We ran r2SCAN meta-GGA on Ni3P [I-4, No. 82] and found that its lattice parameter a is 8.868 angstrom and its lattice parameter c is 4.326 angstrom. Experiment gives it a = 8.953 Å (Ni3P type, XRD). When a periodic stack of TiO2 and SiO2 (100) layers sharing one rutile lattice (2 and 2 cation planes in turn, stress-free, space group Pmn21, the ideal rutile cell's axes) is calculated with r2SCAN+rVV10 (remark: not checked against measurements), the lattice parameter a is 4.432 angstrom, the unit-cell edge length b is 4.357 angstrom, the lattice parameter c is 2.806 angstrom and the formula unit volume Vfu is 27.09 Å^3. We ran DFT (PBEsol) on rutile TiO2 with 1 Ti replaced by La and 1 by Ta in a supercell of 8 formula units (lowest-energy arrangement identified, zero stress, space group P1, ideal rutile cell setting with a ≤ b) (remark: not checked against measurements; the rutile cell is partly reconstructed) and found that its lattice parameter a is 4.967 angstrom, its unit-cell edge length b is 4.983 angstrom, its lattice parameter c is 3.045 angstrom, its formula unit volume Vfu is 37.17 Å^3 and its maximum absolute deviation of the lattice angles α, β, γ from 90° is 9.3 degrees. We ran r2SCAN+rVV10 on the planar-constrained layered hexagonal phase of ZnO with magnesium occupying entire c-axis columns at a cation fraction of 25% (no external stress, supercell composition Zn36Mg12O48) (remark: not checked against measurements) and found that its lattice parameter a is 3.439 angstrom and its lattice constant c is 4.344 angstrom.